First-principles data

[HSE06] ZnSrLiF₆ (112̄0) surface in P312, 10.3 Å thick film (remark: doubtful: it includes the strain energy of another functional's geometry): surface formation energy = 0.4 J m-2
[LDA] Mo₂VB₂ (101) surface in P4/mbm, 9.6 Å thick film (remark: doubtful: it includes the strain energy of another functional's geometry): surface formation energy = 4.1 J m-2